Simulation summary

HSE06 on r²SCAN geometries gives an O atom (bonded to 4 In; 3.58 Å from the defect) at an O vacancy (charge 0; the missing O was bonded to 1 In, 1 Ga and 1 Zn; nearest metals In at 1.8 Å, Zn at 1.9 Å, Ga at 2.3 Å, In at 2.9 Å and In at 3.5 Å) in amorphous InGaZnO4 (remark: such values missed their lab check; a learned potential made the glass) a ¹⁷O NMR quadrupolar coupling parameter C_Q of -2.53 MHz.
r²SCAN gives an O atom (bonded to 4 In; 3.32 Å from the defect) at an O vacancy holding one H (charge +1; as H on metal; the missing O was bonded to 4 In; nearest metals In at 2.0 Å, In at 2.1 Å, In at 2.4 Å, In at 2.4 Å and In at 3.7 Å) in am-In$_{2}$O$_{3}$ (remark: such values missed their lab check; a learned potential made the glass) a ¹⁷O NMR quadrupolar coupling parameter C_Q of -1.22 MHz and an asymmetry parameter η of the electric field gradient tensor of 0.40.
r²SCAN predicts that an O atom (bonded to 2 Ga and 1 Zn at 1.87 to 1.97 Å) in amorphous In-Ga-Zn oxide (In:Ga:Zn = 1:2:1) (defect-free, quenched sample 4) (remark: such values missed their lab check; a learned potential made the glass) has a ¹⁷O NMR quadrupolar coupling parameter C_Q of 5.41 MHz and an asymmetry parameter η of the electric field gradient tensor of 0.45.
LAK on r²SCAN geometries predicts that an O atom (bonded to 3 In at 2.05 to 2.17 Å) in amorphous oxide of In and Zn in the atomic ratio 5:1 (defect-free, quenched sample 1) (remark: such values missed their lab check; a learned potential made the glass) has a ¹⁷O NMR quadrupolar coupling parameter C_Q of -4.24 MHz.
r²SCAN gives an O atom (bonded to 2 In and 1 Ga; 3.39 Å from the defect) at interstitial H (charge -1; as a hydroxyl; nearest metals Ga at 2.4 Å, Zn at 2.6 Å, Ga at 2.6 Å, Ga at 2.6 Å and In at 2.9 Å) in amorphous mixed oxide of indium, gallium and zinc in the atomic proportions 2:1:1 (remark: such values missed their lab check; a learned potential made the glass; the structure isn't a minimum in HSE06; metals trap two of the electrons, and in HSE06 such forms are almost never as stable as charge +1; includes a lasting rearrangement of the glass) a ¹⁷O NMR quadrupolar coupling parameter C_Q of 4.46 MHz and an asymmetry parameter η of the electric field gradient tensor of 0.28.
HSE06 on r²SCAN geometries predicts that an O atom (bonded to 2 In and 2 Ga; to 1 In and 2 Ga without the defect; 2.93 Å from the defect) at an O vacancy (charge +2; the missing O was bonded to 1 In and 2 Ga; nearest metals Ga at 1.8 Å, Ga at 2.2 Å, In at 2.7 Å, Ga at 3.5 Å and Ga at 3.5 Å) in amorphous oxide of In and Ga in the atomic ratio 1:2 (remark: such values missed their lab check; a learned potential made the glass; includes a lasting rearrangement of the glass) has a ¹⁷O NMR quadrupolar coupling parameter C_Q of 3.28 MHz.
HSE06 on r²SCAN geometries gives an O atom (bonded to 2 Ga and 2 Zn at 1.91 to 2.04 Å) in amorphous mixed oxide of indium, gallium and zinc in the atomic proportions 4:2:3 (defect-free, quenched sample 5) (remark: such values missed their lab check; a learned potential made the glass) a ¹⁷O NMR quadrupolar coupling parameter C_Q of -2.39 MHz.
LAK on r²SCAN geometries gives an O atom (neighbours Zn at 2.08 Å (which has 4 O), Zn at 2.14 Å (4 O), In at 2.14 Å (5 O), Zn at 2.18 Å (5 O), In at 2.21 Å (4 O); 2.56 Å from the defect) at an O vacancy holding one H (charge +1; as H on metal; the missing O was bonded to 2 In and 2 Zn; nearest metals Zn at 1.8 Å, In at 2.2 Å, In at 2.4 Å, Zn at 2.6 Å and Zn at 3.0 Å) in amorphous oxide of In and Zn in the atomic ratio 1:3 (remark: such values missed their lab check; a learned potential made the glass) a ¹⁷O NMR quadrupolar coupling parameter C_Q of 1.15 MHz and an asymmetry parameter η of the electric field gradient tensor of 0.55.
r²SCAN predicts that an O atom (bonded to 1 In and 2 Ga; to 1 In, 2 Ga and 1 Zn without the defect; 2.27 Å from the defect) at interstitial H (charge +1; as a hydroxyl; nearest metals Zn at 2.4 Å, In at 2.7 Å, Ga at 2.8 Å, In at 2.8 Å and Zn at 3.0 Å) in amorphous mixed oxide of indium, gallium and zinc in the atomic proportions 5:1:3 (remark: such values missed their lab check; a learned potential made the glass) has a ¹⁷O NMR quadrupolar coupling parameter C_Q of 4.90 MHz and an asymmetry parameter η of the electric field gradient tensor of 0.45.
r²SCAN predicts that an O atom (bonded to 1 In, 1 Ga and 1 Zn at 1.82 to 2.03 Å) in amorphous mixed oxide of indium, gallium and zinc in the atomic proportions 1:3:2 (defect-free, quenched sample 1) (remark: such values missed their lab check; a learned potential made the glass) has a ¹⁷O NMR quadrupolar coupling parameter C_Q of 5.43 MHz and an asymmetry parameter η of the electric field gradient tensor of 0.16.
LAK on r²SCAN geometries predicts that an O atom (bonded to 3 In and 1 Zn; 3.18 Å from the defect) at interstitial H (charge -1; as a hydroxyl; nearest metals Zn at 2.3 Å, Zn at 2.4 Å, Zn at 2.8 Å, Zn at 2.8 Å and In at 2.8 Å) in amorphous mixed oxide of indium, gallium and zinc in the atomic proportions 5:1:6 (remark: such values missed their lab check; a learned potential made the glass; it may ionize in a larger cell; metals trap two of the electrons, and in HSE06 such forms are almost never as stable as charge +1; includes a lasting rearrangement of the glass) has a ¹⁷O NMR quadrupolar coupling parameter C_Q of -1.53 MHz.
HSE06 on r²SCAN geometries predicts that an O atom (bonded to 1 In and 3 Zn; 3.77 Å from the defect) at an O vacancy (charge 0; the missing O was bonded to 1 In and 3 Zn; nearest metals In at 1.9 Å, Zn at 2.0 Å, Zn at 2.5 Å, Zn at 2.6 Å and Zn at 3.3 Å) in amorphous oxide of In and Zn in the atomic ratio 1:2 (remark: such values missed their lab check; a learned potential made the glass; the structure isn't a minimum in HSE06; includes a lasting rearrangement of the glass) has a ¹⁷O NMR quadrupolar coupling parameter C_Q of 2.47 MHz.
LAK on r²SCAN geometries gives an O atom (bonded to 1 In and 3 Zn at 1.92 to 2.29 Å) (the higher in coupling of 2 such) in amorphous In-Ga-Zn oxide (In:Ga:Zn = 1:1:2) (defect-free, quenched sample 6) (remark: such values missed their lab check; a learned potential made the glass) a ¹⁷O NMR quadrupolar coupling parameter C_Q of 3.21 MHz.
LAK on r²SCAN geometries predicts that an O atom (bonded to 1 Ga and 2 Zn at 1.84 to 1.94 Å) in amorphous mixed oxide of indium, gallium and zinc in the atomic proportions 1:1:4 (defect-free, quenched sample 4) (remark: such values missed their lab check; a learned potential made the glass) has a ¹⁷O NMR quadrupolar coupling parameter C_Q of 1.57 MHz.
r²SCAN predicts that an O atom (bonded to 1 Ga and 3 Zn; 3.48 Å from the defect) at an O vacancy (charge 0; the missing O was bonded to 4 Zn; nearest metals Zn at 1.5 Å, Zn at 1.6 Å, Zn at 2.3 Å, Zn at 2.4 Å and Zn at 3.6 Å) in amorphous oxide of Ga and Zn in the atomic ratio 1:5 (remark: such values missed their lab check; a learned potential made the glass) has a ¹⁷O NMR quadrupolar coupling parameter C_Q of 3.61 MHz and an asymmetry parameter η of the electric field gradient tensor of 0.25.
LAK on r²SCAN geometries gives an O atom (bonded to 1 In and 2 Ga; 2.94 Å from the defect) at an O vacancy (charge +2; the missing O was bonded to 3 Ga; nearest metals Ga at 1.8 Å, Ga at 2.1 Å, Ga at 2.3 Å, In at 2.8 Å and Ga at 3.3 Å) in amorphous mixed oxide of indium, gallium and zinc in the atomic proportions 1:4:1 (remark: such values missed their lab check; a learned potential made the glass; includes a lasting rearrangement of the glass) a ¹⁷O NMR quadrupolar coupling parameter C_Q of 5.48 MHz.